MnTaTe4 (P-3m1, trigonal) by r2SCAN+rVV10 => sizes of spin moments (with spin-orbit coupling, Mn) 3.58 μB, net spin moment (with spin-orbit coupling) 3.27 μB per formula unit
Zr3NiPtAuAl3 (P-6, hexagonal) by r²SCAN => interband ε2 (3 eV) 13, interband ε2 (5 eV) 8.8
Ba2Mg4Sn3Ge (P-4m2, tetragonal) by r²SCAN => formation energy -0.54 eV/atom
RuCuAl2 (Cmme, orthorhombic), 99Ru Mössbauer effect by r²SCAN => isomer shift against Ru metal (Ru) -0.44 mm/s, quadrupole coupling (Ru) -0.73 mm/s, field gradient Vzz (Ru) -9.42 ×10²¹ V/m², field gradient's asymmetry (Ru) 0.03